{"compound": "Sc-Rh-Pt-Au compound Sc4Rh2PtAu", "space_group": "R-3m", "method": "r²SCAN", "perceptual lightness L*": 73, "CIE a*": 12, "b*": 23, "C* (CIELAB color)": 26}
{"compound": "Sr-Ir-In compound SrIrIn2", "space_group": "Cmcm", "method": "r²SCAN", "perceptual lightness L*": 75, "CIE a*": 3, "b*": 3, "C* (CIELAB color)": 4}
{"compound": "calcium platinum silicide (Ca2Pt7Si12)", "space_group": "P-3", "method": "r²SCAN", "perceptual lightness L*": 76, "CIE a*": -1, "b*": 2, "C* (CIELAB color)": 2}
{"compound": "Ti5Co4Ga", "space_group": "P4/mmm", "method": "r²SCAN", "perceptual lightness L*": 76, "CIE a*": 0.00, "b*": -3, "C* (CIELAB color)": 3}
{"compound": "rubidium aluminum silicide (RbAlSi)", "space_group": "P4/nmm", "method": "r²SCAN", "perceptual lightness L*": 69, "CIE a*": 2, "b*": -9, "C* (CIELAB color)": 9}
{"compound": "ScTa5C5", "space_group": "C2/m", "method": "r²SCAN", "perceptual lightness L*": 74, "CIE a*": -2, "b*": 1, "C* (CIELAB color)": 2}
{"compound": "AgSnIrS3", "space_group": "Cmcm", "method": "r²SCAN", "perceptual lightness L*": 69, "CIE a*": -5, "b*": 3, "C* (CIELAB color)": 6}
{"compound": "RuRh4Pd", "space_group": "P4/mmm", "method": "r²SCAN", "perceptual lightness L*": 91, "CIE a*": 0.00, "b*": 2, "C* (CIELAB color)": 2}
{"compound": "Sc-Au-Sn compound Sc5Au4Sn", "space_group": "P4/mmm", "method": "r²SCAN", "perceptual lightness L*": 72, "CIE a*": 5, "b*": 6, "C* (CIELAB color)": 8}
{"compound": "Sc-Ti-Ru compound ScTi3Ru4", "space_group": "Pmmm", "method": "r²SCAN", "perceptual lightness L*": 81, "CIE a*": 0.00, "b*": 0.00, "C* (CIELAB color)": 0.00}
{"compound": "Ba-Au-Sn compound Ba3Au2Sn2", "space_group": "C2/m", "method": "r²SCAN", "perceptual lightness L*": 71, "CIE a*": -2, "b*": 4, "C* (CIELAB color)": 5}
{"compound": "Ce-Pt compound CePt3", "space_group": "Pm-3m", "method": "r²SCAN", "perceptual lightness L*": 80, "CIE a*": -4, "b*": -3, "C* (CIELAB color)": 5}
{"compound": "magnesium rhodium boride (Mg2Rh12B7)", "space_group": "P-6", "method": "r²SCAN", "perceptual lightness L*": 81, "CIE a*": 0.00, "b*": 7, "C* (CIELAB color)": 7}
{"compound": "YMgInSn", "space_group": "Pmmm", "method": "r²SCAN", "perceptual lightness L*": 84, "CIE a*": 1, "b*": 1, "C* (CIELAB color)": 1}
{"compound": "Ca-Ni-Au-Ga compound Ca2NiAu3Ga4", "space_group": "P-4m2", "method": "r²SCAN", "perceptual lightness L*": 84, "CIE a*": 1, "b*": 3, "C* (CIELAB color)": 3}
{"compound": "Sc-Zr-Zn compound Sc3Zr2Zn3", "space_group": "Immm", "method": "r²SCAN", "perceptual lightness L*": 79, "CIE a*": -3, "b*": 3, "C* (CIELAB color)": 4}